First-principles data

We ran DFT (r2SCAN) on PdTi2Hf in P4mm and found that its Hf 5d orbital occupancy per atom is 3.1, its barycentre of the filled part of the Hf 5d band referenced to the Fermi energy is -1.83 eV, its Ti 3d orbital occupancy per atom is 2.9, its barycentre of the filled part of the Ti 3d band referenced to the Fermi energy is -1.18 eV, its Pd 4d orbital occupancy per atom is 9.2 and its barycentre of the filled part of the Pd 4d band referenced to the Fermi energy is -4.05 eV. When Sb4S3 in R-3m is calculated with r²SCAN+rVV10, the avg. Bader vol. (Sb) is 26.0 Å3 and the avg. Bader vol. (S) is 27.0 Å3. When La8CSe4S3 in R-3m is calculated with r²SCAN+rVV10, the shortest La–C distance is 2.73 Å, the shortest La–S distance is 2.91 Å and the shortest La–Se distance is 3.03 Å. We ran DFT (r2SCAN) on GaMg2BiO6 in R3 and found that its bulk modulus is 164 GPa.